First-principles data

crystal	case	method	remark	theoretical mean energy of the majority-spin V d level in the gap (above the valence band edge) [eV]	theoretical bottom of the majority-spin V d level in the gap (above the valence band edge) [eV]	theoretical top of the majority-spin V d level in the gap (above the valence band edge) [eV]	filling of the majority-spin V d level in the gap [%]	share on V of the majority-spin V d level in the gap [%]
V-substituted β-Ga₂O₃ (C2/m, V on Ga sites, V/(V+Ga) = 8.33 at.%, 3.2×10²¹ cm⁻³)	periodic array of neutral dopants, site beside 6 O, at the undoped r2SCAN lattice, no spin-orbit coupling	HSE06 on r2SCAN geometries	not checked against measurements	1.54	1.33	1.73	100	81
Si₃Ge:V (P-4m2, [V] = 7.5×10²⁰ cm⁻³, 2.08% of Si sites)	ordered alloy, periodic array of neutral dopants, site beside 2 Si and 2 Ge, at the undoped r2SCAN lattice, site symmetry mm2, no spin-orbit coupling	r2SCAN	not checked against measurements; another form is close in energy, and other methods may prefer it	0.28	0.17	0.36	1.0	84